Simulation summary

formula, symmetry, functional, remark, formation energy [eV/atom]
Zr2S3Se, P3m1, PET-OMat-S (machine-learned potential), doubtful: it includes the strain energy of another functional's geometry, -1.50
Hf4NbC5, R-3m, PBE, -, -0.93
HfFe2BaO6, P4/mmm, revPBE, doubtful: it includes the strain energy of another functional's geometry, -1.72
ZnGeO2, Pnma, LDA, doubtful: it includes the strain energy of another functional's geometry, -1.23
Nb2TaPbO6, Amm2, r²SCAN, doubtful: it includes the strain energy of another functional's geometry, -2.13
defect stannite Ga2ZnS4, -, r2SCAN+D3(BJ), -, -0.94
CdIn2GeO6, P-6m2, r²SCAN, -, -1.51
VTa2C3, P-3m1, PBE, -, -0.57